Simulation summary

Q: What does r2SCAN give for Y₅Cu₂Ag (I4/mcm)?
A: The 4d-projected electron count per Y site in the occupied bands is 2.1, the mean energy of the filled yttrium 4d states measured from the Fermi level is -1.46 eV, the 3d-projected electron count per Cu site in the occupied bands is 9.7, the mean energy of the filled copper 3d states measured from the Fermi level is -3.38 eV, the 4d-projected electron count per Ag site in the occupied bands is 9.7 and the mean energy of the filled silver 4d states measured from the Fermi level is -5.06 eV.

Task: estimate the r2SCAN result for Na₅GaSn₂ (P2₁/m).
Answer: 5p-projected electron count per Sn site in the occupied bands 3.6 and occupied Sn 5p band centre relative to the VBM -1.29 eV

Q: What does r2SCAN give for Zr₃TaC₄ (Pm-3m)?
A: The 4d-projected electron count per Zr site in the occupied bands is 2.8, the 5d-projected electron count per Ta site in the occupied bands is 3.5, the 2p-projected electron count per C site in the occupied bands is 3.3 and the mean energy of the filled carbon 2p states measured from the Fermi level is -3.41 eV.

Task: estimate the r2SCAN result for TaRh₄In₃ (P4/mmm).
Answer: 5p-projected electron count per In site in the occupied bands 2.0 and mean energy of the filled indium 5p states measured from the Fermi level -4.16 eV